hexagonal W3Ni3BP2 in P-62m was studied in DFT (r2SCAN), where its modulus of elasticity in shear equals 107 GPa and its Young modulus equals 286 GPa.
Within r2SCAN+rVV10, TaSb7Se13 in R3m is found to have a modulus of elasticity in shear of 10 GPa and a Young modulus of 25 GPa.
Within DFT (r2SCAN), damiaoite (PtIn2) is found to have a modulus of elasticity in shear of 31 GPa and a Young modulus of 86 GPa.
monoclinic Co4PdZn5 in P21 was studied in DFT (PBEsol), where its modulus of elasticity in shear equals 63 GPa and its Young modulus equals 168 GPa.
orthorhombic LiAgFeNbO5 in Pca21 was studied in DFT (r2SCAN), where its modulus of elasticity in shear equals 28 GPa and its Young modulus equals 78 GPa.
tetragonal TaAu2 in I4/mmm was studied in DFT (r2SCAN), where its modulus of elasticity in shear equals 31 GPa and its Young modulus equals 88 GPa.
AlAsO4 in P3121 was studied in DFT (r2SCAN), where its modulus of elasticity in shear equals 27 GPa and its Young modulus equals 64 GPa.
trigonal BaNi9 in P-3 was studied in DFT (r2SCAN), where its modulus of elasticity in shear equals 25 GPa and its Young modulus equals 66 GPa.
Within DFT (r2SCAN), CsCl-type VMn (NM calculation) is found to have a modulus of elasticity in shear of 138 GPa and a Young modulus of 353 GPa.
orthorhombic WIrAl3Si in Amm2 was studied in DFT (r2SCAN), where its modulus of elasticity in shear equals 137.7 GPa and its Young modulus equals 335 GPa.
Within r2SCAN+U, CaMn2F6 in C2/c is found to have a modulus of elasticity in shear of 31 GPa and a Young modulus of 83 GPa.
Within DFT (r2SCAN), cubic TaO in Pm-3m is found to have a modulus of elasticity in shear of 180 GPa and a Young modulus of 446 GPa.